compound & case & method & remark & result \\
\hline
amorphous InGaZnO_x (In/Ga/Zn molar ratio 3/2/1) & O atom (bonded to 1 In and 2 Ga at 1.87 to 2.11 Å), defect-free, melt-quenched sample 5 & LAK on r2SCAN geometries & such values missed their lab check; a learned potential made the glass & quadrupole coupling C_Q of ¹⁷O 5.31 MHz \\
amorphous InGaZnO_x (In/Ga/Zn molar ratio 1/3/6) & nearest metal to an H on metal at an O vacancy holding one H (charge -1; with two electrons trapped on metals) & LAK on r2SCAN geometries & such values missed their lab check; a learned potential made the glass; most sites may ionize in a larger cell; most sites are probably less stable than at charge +1 & size of the quadrupole coupling C_Q of ⁷¹Ga (mean over 11 sites where that is Ga) 21.0 MHz; size of the quadrupole coupling C_Q of ⁷¹Ga (lowest of 11 sites where that is Ga) 10.7 MHz; size of the quadrupole coupling C_Q of ⁷¹Ga (highest of 11 sites where that is Ga) 29.2 MHz; scatter (1σ) of the size of the quadrupole coupling C_Q of ⁷¹Ga (over 11 sites where that is Ga) 6.3 MHz \\
otherwise hydrogen-terminated Si(001)-2×1 surface & reaction C3H7* → H* + C3H6(g) (β-hydride elimination; the group's β H atom goes to the Si atom that bore the alkyl) at the two atoms of one dimer (Si-C3H7 and Si-H), simulation cell of area 2.36 nm² & transition-state theory on HSE06-D3(BJ)//r2SCAN+rVV10 with a CCSD(T) cluster correction & not checked against measurements & log10 of the rate constant of crossing the barrier in s⁻¹ (400 °C) -11.3; log10 of the rate constant of crossing the barrier in s⁻¹ (600 °C) -5.6; log10 of the rate constant of crossing the barrier in s⁻¹ (800 °C) -1.9; log10 of the rate constant of crossing the barrier in s⁻¹ (1000 °C) 0.6 \\
near-interface H interstitial in Si3N4/Si(111) & 2.4 Å deep in the Si from interface 1, bonds to 1 Si at charge +1 vs. 1 Si at charge -1 & r2SCAN & one site in one model; one charge is only metastable; the same calculation in HSE06 missed its lab check & transition level above valence band of Si (+1/0) 1.27 eV; transition level above valence band of Si (+1/-1) 1.00 eV \\
adsorbate-free (111) surface of CoSi2 with Si/Co/Si as its top three atomic layers & surface Co atom (bonded to 6 Si, and to Cl and W of the adsorbate; 0.5 Å below the adsorbate-free surface's top heavy atom) beside reacted WOCl4 (split into Cl2OW (on Co and Si), Cl (on Si) and Cl (on Co and Si)), adsorbed at an areal density of 0.91/nm² & r2SCAN+rVV10 & other products may be lower & shortest bond length Co-Si 2.31 Å; longest bond length Co-Si 2.44 Å; bond length Co-Cl (to the adsorbate) 2.40 Å; bond length Co-W (to the adsorbate) 2.59 Å \\
bare ruthenium (0001) substrate & band of the symmetric C-H stretch of CH3 bonded to three Ru (one mode per cell) at the reacting site after the step OMe* → O* + CH3* (earlier: OMe is adsorbed alone), simulation cell of 1.0 nm² & rev-vdW-DF2 & not checked against measurements; the product may have lower forms & infrared intensity (per cell, field normal to the surface) 0.1 km/mol \\
bare TiN(100) & surface Ti atom (bonded to 5 N, and to Si of the adsorbate; level with the adsorbate-free surface's top heavy atom) beside reacted SiMe2Cl2 (split into C2H6ClSi (on Ti) and Cl (on Ti)), coverage 0.86 per nm² & PBEsol ΔSCF on r2SCAN+rVV10 geometries & its lab check passed, but had no case like this; other products may be lower & core-level Ti 2p3/2 binding-energy shift (relative to the substrate's own line) -0.05 eV \\
H2O2 + Se(GeH3)(GeH2OH) → H2O + Se(GeH3)(OGeH2OH) (in water) & undissociated species, c = 1 mol/L, pure H2O as implicit solvent only & r2SCAN-D4/SMD//B3LYP-D4 & checked against only a few measurements & Gibbs energy of reaction at 25 °C -182.5 kJ/mol \\
OH-terminated SiO2(101) (α-cristobalite, single silanols, 4.9 OH nm⁻²) & etch step (*NH)(*O)2SiF + HCl(g) → (*NH)(*O)SiClF + *OH (HCl breaking the Si-O back bond; NH in place of one of the site's O neighbours), in-plane cell area of 1.63 nm² & r2SCAN+rVV10 & charges from the smooth valence density & total Bader charge of the atoms that came from the gas (at the transition state) -0.07 e; total Bader charge of the atoms that came from the gas (with the products adsorbed) -0.05 e \\
a Ge dangling bond (backed by two Si and one Ge) near the interface of SiO2 on relaxed Si0.25Ge0.75(001) & 0.9 Å into the Si0.25Ge0.75 from interface 1, total charge 0, reaction: Ge-H + H′2 → Ge-H′ + HH′ & RPBE + transition-state theory with a kT/h prefactor & one path at one site in one model; the same calculation in HSE06 missed its lab check & log10 of the zero-point-corrected forward rate per second (at 125 °C) -23.8; log10 of the zero-point-corrected forward rate per second (at 400 °C) -8.6 \\
HF-induced splitting of the Si–N bond in a water-solvated silicon nitride cluster (SiF3-NHSiH3) & etchant 1 mol dm⁻³, 1 additional explicit solvent water, associative mechanism & r2SCAN-D4/SMD//B3LYP-D4 & this method missed its lab check & Gibbs energy of the reactant complex relative to the separated reactants (25 °C) 21.7 kJ/mol; Gibbs energy of the first transition state relative to the separated reactants (Si-F forms and H transfer, 25 °C) 24.0 kJ/mol; Gibbs energy of the first intermediate relative to the separated reactants (adduct, 25 °C) 21.3 kJ/mol; Gibbs energy of the second transition state relative to the separated reactants (H transfer, 25 °C) 41.8 kJ/mol; Gibbs energy of the second intermediate relative to the separated reactants (adduct, 25 °C) -33.2 kJ/mol; Gibbs energy of the third transition state relative to the separated reactants (Si-O forms, 25 °C) -22.8 kJ/mol \\
β-Ga2O3 & defect pair of sulfur substituting for oxygen and magnesium substituting for gallium, charge +3, at a 6-fold site of Ga and a 3-fold site of O, C1 symmetry, local vibrational mode: the 2nd highest of 2, mainly a stretch of O-S & r2SCAN & its lab check passed, but had no case like this; may lie within the host's longitudinal optical band & harmonic wavenumber 836 cm-1; harmonic wavenumber (³⁴S in place of ³²S at the defect's S) 829 cm-1 \\